Computed values

α-Al2O3 (R-3c), Si on Al's site, net spin 1 μB at charge -2 and 0 μB at charge -3; DD-r²SCAN + one-dimensional multiphonon theory with HSE06 coupling (remark: one vibration describes it poorly; such values missed their lab check badly, and real capture can be far faster); direct multiphonon capture cross-section at 300 K (electron capture at charge -2) 3.8e-21 cm²
wurtzite AlN (P63mc), Hf on Al's site next to a vacancy of N, net spin 1 μB at charge -1 and 0 μB at charge -2; HISS + one-dimensional multiphonon theory with HSE06 coupling (remark: other routes probably dominate; such values missed their lab check badly, and real capture can be far faster); direct multiphonon capture cross-section at 300 K (electron capture at charge -1) 7.2e-22 cm²